Calculations on Nb₂Zr₄Hf₂CN₇ (C2/m, #12) (dopants close together) with r2SCAN+D3(BJ)-ATM (remark: doubtful) yield an energy change ΔE on forming the pair from isolated defects of 0.100 eV.
With DFT-r2SCAN, we obtain for In₁₁CdSc₂Y₂ (Cm, #8) (dopants close together) (remark: doubtful: the reference from which the result counts may be unsound) an energy change ΔE on forming the pair from isolated defects of -0.098 eV.
Calculations on Al₇Ru₄Sb (P1̄, #2) (far configuration) with DFT (LDA) (remark: doubtful: it includes the strain energy of another functional's geometry) yield an energy change ΔE on forming the pair from isolated defects of -0.734 eV.
With PET-OMat-S (machine-learned potential), we obtain for La3Pd3Ag3Al5Ga (P1) (middle pair) an energy change ΔE on forming the pair from isolated defects of -0.087 eV.